bis(N,N'-diisopropylacetamidinato)nickel adsorbed on bare NiSi(010), in the setting Pnma, whose b is the shortest axis, undissociated, 0.44 molecules/nm² | r2SCAN+rVV10 (remark: partly dissociated, with a bond stretched by over 18%; the thin slab distorts; the surface is metastable, as it has a lower form) | deformation energy of the surface: 0.28 eV | adsorbate contribution to the deformation energy: 3.35 eV | interaction energy of adsorbate and substrate frozen in their adsorbed geometries: -7.42 eV | nonlocal dispersion component of E_ads: -1.55 eV
3-hexyne adsorbed on Si(100)-(2×1), with one H on each dimer atom, undissociated, 0.85 molecules/nm² | r2SCAN+rVV10 (remark: at best metastable, as a reacted form is lower in r2SCAN+rVV10) | deformation energy of the surface: 0.00 eV | adsorbate contribution to the deformation energy: 0.00 eV | interaction energy of adsorbate and substrate frozen in their adsorbed geometries: -0.36 eV | nonlocal dispersion component of E_ads: -0.29 eV
Et2S adsorbed on bare Cu(111), undissociated, 1.14 molecules/nm² | r2SCAN+rVV10 | deformation energy of the surface: 0.09 eV | adsorbate contribution to the deformation energy: 0.05 eV | interaction energy of adsorbate and substrate frozen in their adsorbed geometries: -1.41 eV | nonlocal dispersion component of E_ads: -0.50 eV
SiMe3F adsorbed on bare cubic TaN(100), distorted, coverage 0.65 per nm², intact | r2SCAN+rVV10 (remark: the thin slab distorts; the surface is metastable, as it has a lower form; at best metastable, as a reacted form is lower in r2SCAN+rVV10) | deformation energy of the surface: 0.04 eV | adsorbate contribution to the deformation energy: 0.06 eV | interaction energy of adsorbate and substrate frozen in their adsorbed geometries: -1.03 eV | nonlocal dispersion component of E_ads: -0.43 eV
SiF2 adsorbed on the amorphous Al2O3 surface carrying 7.2 OH per square nanometre, undissociated, 0.90 molecules/nm² | r2SCAN+rVV10 (remark: one small patch, and a learned potential made the glass; the surface is metastable, as it has a lower form; a bond of the surface opens) | deformation energy of the surface: 0.37 eV | adsorbate contribution to the deformation energy: 0.16 eV | interaction energy of adsorbate and substrate frozen in their adsorbed geometries: -2.38 eV | nonlocal dispersion component of E_ads: -0.26 eV | zero-point energy change upon adsorption (ΔZPE): 0.05 eV | highest-frequency harmonic mode of the adsorbate: 744 cm⁻¹
Sn(NMe2)4 adsorbed on bare rutile SnO2(110), coverage 0.78 per nm², intact | r2SCAN+rVV10 | deformation energy of the surface: 0.96 eV | adsorbate contribution to the deformation energy: 0.95 eV | interaction energy of adsorbate and substrate frozen in their adsorbed geometries: -5.19 eV | nonlocal dispersion component of E_ads: -1.05 eV
BH3 adsorbed on TiN(111), with a full layer of NH in the places of the next N, coverage 1.08 per nm², intact | r2SCAN+rVV10 (remark: an idealized termination; a bond of the surface opens) | deformation energy of the surface: 1.00 eV | adsorbate contribution to the deformation energy: 1.15 eV | interaction energy of adsorbate and substrate frozen in their adsorbed geometries: -3.50 eV | nonlocal dispersion component of E_ads: -0.18 eV | zero-point energy change upon adsorption (ΔZPE): 0.11 eV | highest-frequency harmonic mode of the adsorbate: 2297 cm⁻¹
RuCp2 adsorbed on bare Ta(110), coverage 0.81 per nm², intact | r2SCAN+rVV10 (remark: partly dissociated, with a bond stretched by over 18%) | deformation energy of the surface: 0.57 eV | adsorbate contribution to the deformation energy: 8.35 eV | interaction energy of adsorbate and substrate frozen in their adsorbed geometries: -13.13 eV | nonlocal dispersion component of E_ads: -1.08 eV